Calculated properties

[r2SCAN ΔSCF on r2SCAN+rVV10 geometries] bare monoclinic ZrO2(-111), surface O atom (bonded to 3 Zr, and to W of the adsorbate; 0.3 Å below the adsorbate-free surface's top heavy atom) beside intact adsorbed WF6, coverage 0.75 per nm² (remark: its lab check passed, but had no case like this; at best metastable, as a reacted form is lower): core-level O 1s binding energy (from the vacuum level of the adsorbate-free surface, calibrated to one measured line) = 536.91 eV, core-level O 1s binding-energy shift (relative to the substrate's own line) = 1.76 eV, initial-state part of the O 1s shift (relative to the substrate's own line) = 1.44 eV, final-state (screening) part of the O 1s shift (relative to the substrate's own line) = 0.32 eV
[a mean-field microkinetic model on r2SCAN+rVV10//rev-vdW-DF2 (worse than guessing on published processes)] Ir thermal ALD on the Ir(211) surface with Ir(acac)3 as the precursor and H2 as the co-reactant, doses: 10 Pa for 2 s then 100 Pa for 10 s, with 5 s purges, acac: acetylacetonate (remark: this model missed its lab check; every site acts as a step edge in the model; the model has no sink for the precursor's carbon, so any that stays limits growth): lowest temperature of the ALD window (scanned from 50 to 400 °C) = 250 °C
[r2SCAN+rVV10] amorphous SiO2 with 4.1 F per nm², surface O atom (bonded to 2 Si, and to Hf of the adsorbate; 2.0 Å below the adsorbate-free surface's top heavy atom; one of 2 alike) beside intact adsorbed HfF4, coverage 0.69 per nm² (remark: one small patch, and a learned potential made the glass; the surface is metastable, as it has a lower form): bond length O-Si = 1.66 Å, bond length O-Hf (to the adsorbate) = 2.59 Å
[r2SCAN+rVV10] bare GaAs(110), Al atom (bonded to 3 C, and to As of the surface) of intact adsorbed AlEt3, coverage 0.74 per nm² (remark: partly dissociated, with a bond stretched by over 18%): shortest bond length Al-C = 1.97 Å, longest bond length Al-C = 2.32 Å, bond length Al-As (to the surface) = 2.52 Å, height above the adsorbate-free surface's top heavy atom = 2.0 Å
[r2SCAN molecular dynamics] antimony(III) telluride, primary Sb recoil, tetradymite structure, bonded to 6 Te, 140-atom cell at 0 K, at r2SCAN+rVV10's lattice, kicked about 3° off [0001], 53° from pointing at a bonded neighbour, on a line that passes 2.2 Å from the Te atom 4.8 Å ahead, one trajectory after a recoil of 4.38 eV: number of atoms left out of place (interstitial, shifted or on another element's site) = 1, number of atoms that took a like atom's site = 0.00, final distance of the struck atom from its site = 2.6 Å
[RPBE] diffusion of the pair of substitutional Ti and a vacancy on Al sites in bulk L12 Al3Sc (remark: not checked against measurements; not relaxed in its magnetic state): migration barrier = 1.01 eV
[DFT-r2SCAN] cadmium sulphide in P6_3mc, wurtzite structure, in tension along [0001], other stresses relaxed: lowest phonon frequency (over a small supercell's wavevectors without the translations, negative if imaginary, at 16.9% tensile strain) = 0.99 THz
[G0W0@ωB97X-D3(BJ)//ωB97X-D3(BJ)] gaseous SiMe(OH)3, name: trihydroxy(methyl)silane: binding energy of occupied level 1 (counted from the highest, with levels of like energy grouped) = 11.6 eV, binding energy of occupied level 2 (counted from the highest, with levels of like energy grouped) = 12.0 eV, binding energy of occupied level 3 (counted from the highest, with levels of like energy grouped) = 12.5 eV, binding energy of occupied level 4 (counted from the highest, with levels of like energy grouped) = 13.1 eV, binding energy of occupied level 5 (counted from the highest, with levels of like energy grouped) = 13.6 eV, binding energy of occupied level 6 (counted from the highest, with levels of like energy grouped) = 14.1 eV
[r2SCAN molecular dynamics] H-passivated Si(110) (one H per top-layer Si) after substitution of F for H at 7.2 nm⁻², recoil ejection of F from the surface, kick along the outward normal to the F atom, which has 1 F-Si bond to the surface and lies 0.03 Å below the highest atom, 1.25 nm² cell at 0 K, one trajectory after a recoil of 7.181 eV: magnetic moment within the F's atomic spheres (at 6.55 fs) = 0.00 μB, magnetic moment within the F's atomic spheres (at 14.22 fs) = 0.00 μB, magnetic moment within the F's atomic spheres (at 23.14 fs) = 0.00 μB, magnetic moment within the F's atomic spheres (at 33.64 fs) = 0.44 μB, magnetic moment within the F's atomic spheres (at 48.64 fs) = 0.55 μB, magnetic moment within the F's atomic spheres (at 66.64 fs) = 0.59 μB
[PBEsol on HSE06 geometries] rutile GeO2 in P42/mnm, Cu on Ge's site, charge 0, spin 3/2, about Cs symmetry, nucleus: Cu with 6 O at 1.90 to 1.98 Å, part of the defect and with the most spin (remark: not a gapped ground state in this method): net spin on the atom (in its Voronoi cell) = 0.977 electrons
[r2SCAN with half a core hole] amorphous In-Ga-Zn oxide (In:Ga:Zn = 2:1:1), O atom (of a hydroxyl; neighbours Ga at 1.89 Å (which has 4 O), Zn at 2.17 Å (5 O), In at 2.19 Å (5 O); H at 1.012 Å; 1.01 Å from the defect) at interstitial H (charge +1; as a hydroxyl; nearest metals Ga at 2.5 Å, In at 2.6 Å, In at 2.6 Å, Zn at 2.8 Å and In at 2.9 Å), 1 eV broadening, energy scale calibrated to ZnO's measured peak (remark: such values missed their lab check; a learned potential made the glass): onset of the O K-edge absorption (where the cross-section reaches 0.25 Mb) = 533.93 eV, centroid of the O K-edge absorption (over 528 to 548 eV) = 540.57 eV, peak energy of the O K-edge absorption (1st of 2 peaks) = 540.9 eV, peak energy of the O K-edge absorption (2nd of 2 peaks) = 547.0 eV
[RPBE//rev-vdW-DF2] Pt(CH2CHCH2)(CH2CHCH)(ads) → Pt(CH2CHCH2)(ads) + CH2CHCH(ads) on Pt(111): activation barrier from the adsorbed reactant = 0.38 eV